DFT results

Formula	Space group	System	Theory	Remark	Result
zinc-blende AsGa	-	N_As–Sn_Ga complex, charge 0, spin 1/2, about C3v symmetry, nucleus: Ga with 4 As at 2.46 Å, 10.39 Å from the atom with the most spin, mean of 3 alike	r²SCAN on HSE06 geometries	a mean over unlike nuclei or directions; the isotropic part lacks core polarization; in a test radical the isotropic part was over 25% off the all-electron value	isotropic ⁶⁹Ga hyperfine coupling a 42.2 MHz; axial ⁶⁹Ga hyperfine coupling b (A∥ = a + 2b) 1.36 MHz
ferroelectric Pca2_1 Hf₀.₅Zr₀.₅O₂(111) film sandwiched between Ru(0001) electrodes under short-circuit conditions	-	6 cation planes thick, ordered alloy, hcp Ru strained to fit the film, abrupt single-domain model, polarization counted from cubic fluorite, with W in place of the metal of the electrode's first plane at its top interface	LDA on r²SCAN+rVV10 geometries	not checked against measurements; such voltages were far off in lab checks, mostly with the wrong sign	built-in voltage (top electron barrier minus bottom, at zero displacement field) -0.43 V
hexagonal Pd₂Si	P-62m	Fe2P-type structure, in tension along [0001], other stresses relaxed	r2SCAN meta-GGA	past the first instability in r2SCAN	transverse strain (perpendicular to the load and to [2-1-10], at 27.5% tensile strain) -6.7 %; transverse strain (perpendicular to the load and to [2-1-10], at 30% tensile strain) -7.0 %; transverse strain (perpendicular to the load and to [2-1-10], at 32.5% tensile strain) -7.3 %; transverse strain (perpendicular to the load and to [2-1-10], at 35% tensile strain) -7.6 %; transverse strain (perpendicular to the load and to [2-1-10], at 37.5% tensile strain) -7.9 %; transverse strain (perpendicular to the load and to [2-1-10], at 40% tensile strain) -8.1 %
α-cristobalite SiO₂(101) with a surface chlorine density of 4.9 nm⁻²	-	etch step (*O)3SiCl + HCl(g) → (*O)2SiCl2 + *OH (HCl breaking the Si-O back bond), 1.63 nm² cell	transition-state theory on rev-vdW-DF2//r²SCAN+rVV10	r2SCAN+rVV10 missed its lab check on barriers	log10 of the rate of crossing the barrier in s⁻¹ (from the gas at 1 Torr, per free site, 25 °C) -22.3; log10 of the rate of crossing the barrier in s⁻¹ (from the gas at 1 Torr, per free site, 250 °C) -11.9; log10 of the rate of crossing the barrier in s⁻¹ (from the gas at 1 Torr, per free site, 600 °C) -6.2; log10 of the rate constant of crossing the barrier in s⁻¹ (from the adsorbed state, 25 °C) -15.7; log10 of the rate constant of crossing the barrier in s⁻¹ (from the adsorbed state, 250 °C) -4.3
gas-phase reaction Hf(CH3CH(CH3)O)4 + SiH3NHSiH3 → Hf(CH3CH(CH3)O)3(N(SiH3)2) + CH3CH(CH3)OH	-	second reactant: a molecular model of an imide bridge; surface modeled: silicon nitride	r²SCAN-D4//ωB97X-D3(BJ)	not checked against measurements; the saddle lies below the separated products	activation enthalpy at 298 K (from separated reactants, singlet path) -7.0 kJ/mol
reaction Ir(EtCp)(CO)2* → Ir(EtCp)(CO)* + CO* on Ir(111) precovered with 1.9 (EtCp) per nm²	-	1.61 nm² cell	r²SCAN+rVV10//rev-vdW-DF2	the same calculation in rev-vdW-DF2 missed its lab check on clean surfaces' barriers; an adsorbate's ring lies on the surface, and has nearly left its metal	activation barrier from the adsorbed reactant 0.33 eV
antipolar orthorhombic (Pbca) Hf0.5Zr0.5O2 with Ba on 3.12% of the cation sites and compensating vacancies on 1.56% of the O sites	-	clamped to the polar phase's (111) plane at -2% biaxial strain, in its own lowest orientation, one quasi-random Zr16Hf15BaO63 cell	DFT-LDA	not checked against measurements	energy relative to the polar Pca21 film -27.7 meV per formula unit
4H-CSi	P6₃mc	v_Si–Oᵢ complex, on the hexagonal site of Si, net spin 0 μB at charge 0 and 1 μB at charge -1	HISS	the same atoms are lower as another defect; the spin is unsure; may be a broken-symmetry spin state; from an extrapolated curve; such barriers missed their lab check, and real ones can be far lower	classical capture barrier from the configuration-coordinate curves (hole capture at charge -1) 2.36 eV
bimolecular surface reaction of Al(CH₃)₃ and WBr₅ adsorbates to Al(CH₃)₃Br and WBr₄ adsorbates on the (110) face of tungsten	-	-	optB88-vdW//rev-vdW-DF2	the same calculation in rev-vdW-DF2 missed its lab check; only an estimate, as no saddle converged; the top lies below the separated reactants or products	activation barrier from the separately adsorbed reactants -0.38 eV
WCl₆ adsorbate on a tetragonal WSi₂(112) slab with Si termination and a pre-existing I adlayer of 4.8 atoms nm⁻²	-	1.24 nm² cell	r²SCAN+rVV10//rev-vdW-DF2	the same calculation in rev-vdW-DF2 missed its lab check on clean surfaces; the layer rearranges into a higher form than its reference, and a lower one may exist; an adsorbed state may be short-lived; it binds differently on the clean surface	change in adsorption energy from the clean surface (positive if weaker) 2.21 eV
gas-phase dissociative ionization e⁻ + As(NH2)(OtBu)2 → As(NH2)(OtBu) + OtBu⁺ (rearranged) + 2 e⁻	-	-	PBE0-D3(BJ)//ωB97X-D3(BJ)	not checked against measurements	thermochemical threshold energy at 0 K 9.01 eV
monoclinic HfO₂	-	C_O–Mg_Hf complex, charge +1, spin 1/2, on the O site with 3 Hf at a mean 2.08 Å, about C1 symmetry, nucleus: Hf with 6 O at 2.03 to 2.23 Å and 1 C at 2.40 Å, 2.4 Å from the atom with the most spin	PBEsol on HSE06 geometries	-	net spin on the atom (in its Voronoi cell) 0.050 electrons